Simulation summary

[PBEsol+D3] cubic spinel Ge₃N₄, -2.4% biaxial strain in the (110) plane: electron effective mass = 0.34 m_e
[PBEsol] SrTiF6 in R-3m: electron effective mass = 4.42 m_e
[MS-B86bl] Cd₂Zn₄Se₃Te₃ in P3m1: electron effective mass = 0.08 m_e
[vdW-DF-C09] CBr₃F₃Si in C2/m: electron effective mass = 1.54 m_e
[r2SCAN] PbGe₄SiN₈ in I4̄: electron effective mass = 0.20 m_e
[LDA] Sn₄TeS₇ in P3m1, +3% biaxial strain in the (0001) plane, other dimensions held: electron effective mass = 0.38 m_e
[rMGGAC] Rb3TaSe4 in I-43m: electron effective mass = 0.99 m_e
[PBEsol] In3Al2P3As2 in R3m, -3.6% biaxial strain in the (0001) plane: electron effective mass = 0.07 m_e